{"compound": "ThSr2Si4O12", "space_group": "P4/nbm, #125", "system": "(0 0 1)-oriented surface", "method": "r²SCAN", "surface energy [J/m2]": 1.4}
{"compound": "TiTaVCo3Ge2Bi", "space_group": "Cm, #8", "system": "(1 0 0)-oriented surface, no spin", "method": "r²SCAN", "remark": "may be polar", "surface energy [J/m2]": 1.9}
{"compound": "TcP", "space_group": "Pnma", "system": "(011) surface", "method": "r²SCAN", "surface energy [J/m2]": 1.6}
{"compound": "Ta4Mn4La5Sr3O24", "space_group": "P1, #1", "system": "(1 1 -1)-oriented surface", "method": "r²SCAN", "surface energy [J/m2]": 0.9}
{"compound": "HfZrSiN4", "space_group": "Imma", "system": "(011) surface", "method": "r²SCAN", "surface energy [J/m2]": 1.5}
{"compound": "TiO2", "space_group": "P-1, #2", "system": "(1 0 0)-oriented surface", "method": "r²SCAN", "surface energy [J/m2]": 0.5, "measured": "TiO2 (rutile, P42/mnm): mean surface energy = 2.2 J/m² (surface enthalpy)"}
{"compound": "In3AlAs4", "space_group": "P-43m", "system": "(210) surface", "method": "r2SCAN+rVV10", "surface energy [J/m2]": 0.9}
{"compound": "Al5Pt2Ir7Zr3Ba2", "space_group": "P4mm, #99", "system": "(0 0 1)-oriented surface", "method": "r²SCAN", "surface energy [J/m2]": 0.3}
{"compound": "K5InC3N6", "space_group": "P1, #1", "system": "(1 1 -1)-oriented surface", "method": "r2SCAN+rVV10", "remark": "may be polar", "surface energy [J/m2]": 0.4}
{"compound": "Cu2AgO4", "space_group": "P21, #4", "system": "(1 0 1)-oriented surface", "method": "r²SCAN", "surface energy [J/m2]": 1.0}
{"compound": "Ta4O9", "space_group": "C2/c, #15", "system": "(1 0 0)-oriented surface", "method": "r²SCAN", "surface energy [J/m2]": 1.2}
{"compound": "TaCu2O4", "space_group": "P-1, #2", "system": "(0 0 1)-oriented surface", "method": "r2SCAN+U+rVV10", "surface energy [J/m2]": 0.7}